| compound | space group | system | method | surface enhancement of the magnetic moment of the most magnetic element [μB] |
|---|---|---|---|---|
| Sc3Co4Pd2In2Sn | Immm | face: (0 1 0) | the study of a magnetic slab (r2SCAN) | 0.07 |